formula & system & theory & interatomic distance from Co to the ligand's O donor atom [Å] & distance from Co to the nearest coordinated water oxygen [Å] & max. cobalt–water bond length r(Co–O$_{w}$) [Å] \\
\hline
aqueous-phase [Co(HO$_{2}$)(H$_{2}$O)$_{5}$]+ & octahedral, quartet, ligand bound by 1 O, protonated at O; ligand, in any protonation state: peroxide & B3LYP-D4/C-PCM with no outer waters & 1.951 & 2.138 & 2.191 \\